scalar-relativistic LDA run on two-atom system of uncharged K and La in free space, spin treatment: unrestricted, state: lowest found (remark: unlike r2SCAN's) finished: net number of unpaired spins (0.35 Å apart) = 4, net number of unpaired spins (0.4 Å apart) = 2, net number of unpaired spins (1.4 Å apart) = 2, net number of unpaired spins (1.5 Å apart) = 2
r2SCAN + spin-orbit coupling + Boltzmann transport with a constant mean free path run on L21 Ni₂TaAl, r²SCAN geometry (remark: the same calculation in r2SCAN missed its lab check; the lattice has imaginary phonons at 295 K in one or more functionals) finished: ordinary weak-field Hall coefficient at 295 K (negative if electron-like) = 2.79 ×10⁻¹⁰ m³/C
DD-PBE0 on HSE06 geometries run on rutile titanium(IV) oxide (P4₂/mnm), (Al_Ti + V_O) complex, charge 0, spin 1/2, about C1 symmetry, nucleus: Ti with 6 O at 1.99 to 2.08 Å, with the most spin (remark: hardly checked against measurements for such a metal; much of the isotropic part may be the PAW potential's error; the orbital term is left out, and may be large) finished: isotropic ⁴⁷Ti hyperfine coupling a = 24.1 MHz
HSE06 (relaxed in HSE06) + transition-state theory with r2SCAN prefactors run on (H₂)_i in a-GaZnO (Ga:Zn = 5:1), mean over sites next to voids (remark: a learned potential made the glass; not checked against measurements) finished: log10 of the lowest-barrier hop's rate per second (charge 0, H2 moves to another place, at 100 °C) = -0.3, log10 of the lowest-barrier hop's rate per second (charge 0, H2 moves to another place, at 250 °C) = 3.3, log10 of the lowest-barrier hop's rate per second (charge 0, H2 moves to another place, at 400 °C) = 5.3
transition-state theory with Eckart tunneling on ωB97M-V//ωB97X-D3(BJ) run on homogeneous gas-phase protolytic reaction between MoO₂I₂ and CH₃OH producing MoO₂(CH₃O)I and HI (remark: this method missed its lab check on rates) finished: log10 of the reaction probability per collision (100 °C, high-pressure limit) = -10.7, log10 of the reaction probability per collision (200 °C, high-pressure limit) = -9.5, log10 of the reaction probability per collision (300 °C, high-pressure limit) = -8.7, log10 of the reaction probability per collision (400 °C, high-pressure limit) = -8.1
transition-state theory on r2SCAN+rVV10 run on amorphous SiO₂ surface with an OH density of 4.1 nm⁻², reaction O-[C4H12NSi]* + Ta(NMe2)5 → O-Ta(NMe2)4* + [C4H12NSi]NMe2 (Ta(NMe2)5 = pentakis(dimethylamido)tantalum) at a full inhibitor layer of bis(dimethylamino)dimethylsilane (bound by SiMe2(NMe2)2 + H* → SiC4H12N* + C2H7N; 2.1 per nm²), supercell area 1.45 nm², p_gas = 10 Pa (remark: not checked against measurements; a higher saddle may lie on the way; an unconfirmed saddle; one patch of a glass that a learned potential made; the slab has a lower form; with estimated vibrations) finished: log10 of the net rate per site in s⁻¹, ignoring competing reactions (150 °C) = -37.9, log10 of the net rate per site in s⁻¹, ignoring competing reactions (250 °C) = -31.8, log10 of the net rate per site in s⁻¹, ignoring competing reactions (350 °C) = -27.6
r²SCAN run on amorphous In-Ga-Zn oxide (In:Ga:Zn = 1:2:1), O atom (bonded to 2 In and 1 Ga; 2.77 Å from the defect) at an O vacancy holding one H (charge +1; as H on metal; the missing O was bonded to 1 In and 2 Ga; nearest metals Ga at 1.8 Å, In at 1.9 Å, Ga at 2.2 Å, Ga at 3.6 Å and Ga at 3.7 Å) (remark: not checked against measurements; a learned potential made the glass; includes a lasting rearrangement of the glass; without the cell's charged background, about 0.2 eV higher per unit of positive charge; with the core hole its sign may differ) finished: initial-state O 1s binding-energy shift (relative to its element's mean in the defect-free film) = -0.47 eV, initial-state O 1s binding-energy shift (relative to the same atom without the defect) = -0.14 eV
CCSD(T)//ωB97X-D3(BJ) run on H-atom loss on electron ionization of gaseous RuHF₂ (products: RuF₂⁺ + H + 2 e⁻) (remark: not checked against measurements) finished: thermochemical threshold energy at 0 K = 12.80 eV
r2SCAN+rVV10 run on NH₂/H-terminated AlN(10-10), with one NH₂ per surface Al and one H per surface N, reaction N-AlCl2* + NH3 → N-AlCl(NH2)* + HCl (co-reactant's ligand exchange; following N-H* + AlCl3 → N-AlCl2* + HCl; the grafted Al is bonded to one N and two NH2 of the surface), in-plane supercell area 0.93 nm² (remark: not checked against measurements) finished: adsorption energy before reaction (negative if bound) = -0.52 eV, reaction energy (from the separated reactants to the separated products) = 1.05 eV, reaction energy (from the separated reactants to the adsorbed products, before desorption) = -0.18 eV, desorption energy of the gaseous product = 1.23 eV
CCSD(T)//ωB97X-D3(BJ) run on gas-phase dissociative electron attachment e⁻ + Ir(CO)(CNMe) → Ir(CO) + CNMe⁻ (as loosely held pieces), CNMe: methyl isocyanide (remark: not checked against measurements) finished: thermochemical threshold energy at 0 K = 2.44 eV
transition-state theory on r2SCAN+rVV10 run on otherwise clean Ge(001)-2×1, strained by −1.5% in its plane, reaction H* + H* → H2(g) (recombinative desorption) at neighbouring atoms of two dimers in one row (Ge-H and Ge-H), 2.48 nm² cell (remark: this method missed its lab check on barriers) finished: log10 of the rate constant of crossing the barrier in s⁻¹ (300 °C) = 1.0, log10 of the rate constant of crossing the barrier in s⁻¹ (400 °C) = 2.9, log10 of the rate constant of crossing the barrier in s⁻¹ (500 °C) = 4.2
optB88-vdW//rev-vdW-DF2 run on cyclo[CH₂CH₂CH₂CHCH] bound to the Si termination of MnP-type RhSi(011) (indexed with b < a < c) (remark: the same calculation in rev-vdW-DF2 missed its lab check) finished: adsorption energy (negative if bound) = -1.16 eV, formation energy (against CH4(g) and H2(g)) = 3.64 eV
RPBE//r2SCAN+rVV10 run on clean rutile-type SnO₂(110), etch step CH3F(g) → CH3 (on 1 O) + F (on 1 Sn) (CH3F breaking its C-F bond), A_cell = 1.29 nm² (remark: not checked against measurements; sensitive to the slab's thickness) finished: activation barrier (from the adsorbed state) = 1.52 eV, transition-state energy (relative to the separated reactants) = 1.35 eV, reverse barrier = 2.63 eV
r²SCAN run on zinc-blende GaP (F-43m), interstitial Al (remark: the guest may have taken a host atom's site) finished: distance from the Al atom to its nearest neighbour, P (charge +1) = 2.31 Å
r2SCAN with half a core hole run on amorphous indium gallium zinc oxide with an atomic ratio of In:Ga:Zn = 1:3:6, O atom (neighbours Ga at 1.86 Å (which has 4 O), Ga at 1.86 Å (4 O), Zn at 2.06 Å (4 O); 2.3 Å from the defect) at an O vacancy (charge +2; the missing O was bonded to 1 In, 1 Ga and 1 Zn; nearest metals Ga at 2.3 Å, Zn at 2.4 Å, In at 2.5 Å, Ga at 2.7 Å and Zn at 3.2 Å), broadening width 1 eV, energies corrected to reproduce the experimental peak in ZnO (remark: such values missed their lab check; a learned potential made the glass) finished: peak energy of the O K-edge absorption (5th of 5 peaks) = 547.0 eV
DD-PBE0 on r2SCAN geometries run on an extra Cu atom in organosilicate glass (SiCOH) with one methyl group to three Si, charge 0, mean over cells (remark: not checked against measurements; the glass is a bond-switching model) finished: barrier to migrate 10 Å from its lowest site = 0.51 eV
RPBE//r2SCAN+rVV10 run on W(110) with 3.5 Cl/nm² on the terrace, etch step *WO2 + *Cl → WO2Cl(g) (the W is an adatom, and takes Cl from the terrace), 1.13 nm² slab cell (remark: not checked against measurements) finished: reaction energy (to the adsorbed products, before desorption) = 0.30 eV
harmonic transition-state theory on r2SCAN+rVV10//rev-vdW-DF2 run on AlH(CH₃)₂Br* + TiBr₃* → Ti(CH₃)Br₃* + AlH(CH₃)Br* on Al₃Ti(110) (Al termination) (remark: the same calculation in rev-vdW-DF2 missed its lab check on barriers; may include the slab's own magnetism; the program warned about an electronic state) finished: log10 of the forward rate constant in s⁻¹ (200 °C, per site at unit coverages) = 6.8, log10 of the forward rate constant in s⁻¹ (300 °C, per site at unit coverages) = 7.7, log10 of the forward rate constant in s⁻¹ (400 °C, per site at unit coverages) = 8.3, log10 of the backward rate constant in s⁻¹ (300 °C, per site at unit coverages) = 6.5
HISS run on baddeleyite-type hafnium dioxide, Cd_Hf, spin magnetic moments of 2 and 1 μB in charge states +2 and +1, respectively (remark: the same atoms are lower as another defect; the carrier changes its orbital on the way; the host also self-traps holes; from an extrapolated curve; such barriers missed their lab check, and real ones can be far lower) finished: classical capture barrier from the configuration-coordinate curves (hole capture at charge +1) = 0.06 eV
optB88-vdW//rev-vdW-DF2 run on reaction Ir(cod)* + O* → Ir* + cyclo[CH(O)CH2CH2CHCHCH2CH2CH]* on Ir(111), cod: 1,5-cyclooctadiene (remark: this method puts whole depositions too far uphill) finished: reaction energy (each species adsorbed separately) = 1.71 eV
DFT-LDA run on Lu- and Ta-codoped o-Hf₀.₅Zr₀.₅O₂ (Pca2₁), Lu at 6.25% and Ta at 6.25% of the cation sublattice, zero stress, single Hf₁₄Zr₁₄Lu₂Ta₂O₆₄ SQS, lowest-energy unconstrained switching path found, 32 f.u. reversed (remark: not checked against measurements; its saddle is one of uniform reversal) finished: switching barrier = 49.0 meV per formula unit
ωB97M-V//PBE0-D3(BJ) run on gas-phase reaction HfCp2Me2 + H2O → HfCpMe2(OH) + CpH (remark: not checked against measurements; the barrier from the reactants' complex may be much higher) finished: activation enthalpy at 298 K (one step, from separated reactants) = 91.0 kJ/mol, Gibbs energy of activation at 298 K and 1 bar (one step, from separated reactants) = 133 kJ/mol, Gibbs energy of activation at 500 K and 1 bar (one step, from separated reactants) = 163 kJ/mol, Gibbs energy of activation at 700 K and 1 bar (one step, from separated reactants) = 192 kJ/mol
r2SCAN + spin-orbit coupling run on YAlGe (Cmcm), at the r2SCAN equilibrium geometry, lattice constants ordered a < c < b finished: product ρλ of resistivity and mean free path (constant mean free path, along a) = 14.6 ×10⁻¹⁶ Ω m², product ρλ of resistivity and mean free path (constant mean free path, along b) = 30.7 ×10⁻¹⁶ Ω m², product ρλ of resistivity and mean free path (constant mean free path, along c) = 23.5 ×10⁻¹⁶ Ω m², product ρλ of resistivity and mean free path (constant mean free path, from the conductivity's mean over directions) = 20.9 ×10⁻¹⁶ Ω m²
PBE0-D3(BJ)//ωB97X-D3(BJ) run on gas-phase dissociative ionization e⁻ + TiCl(NMe2) → TiCl + NMe2⁺ + 2 e⁻ (remark: not checked against measurements; a ground state's spin is unsure; the ion is taken intact, though it has a lower isomer) finished: thermochemical threshold energy at 0 K = 12.15 eV